First-principles data

wurtzite MgTe [P63mc], Ir substituting for Mg, 6.25% Ir by LAK → total spin magnetic moment of the cell 3 Bohr magnetons, maximum site-projected spin moment 1.751 Bohr magnetons
VRbN2 [Fd-3m], neutral nitrogen-site vacancy, 32-atom cell by DFT (PBEsol) (remark: doubtful) → total spin magnetic moment of the cell 0.397 Bohr magnetons, maximum site-projected spin moment 0.052 Bohr magnetons
rock-salt BaO [Fm-3m], H substituting for O, 1 in 16 by r²SCAN+D3(BJ) (remark: doubtful) → total spin magnetic moment of the cell 0.000 Bohr magnetons, maximum site-projected spin moment 0.000 Bohr magnetons
CsClF2 [C2/m], neutral Cl interstitial, 32-atom cell by DFT (r2SCAN) → total spin magnetic moment of the cell 1 Bohr magnetons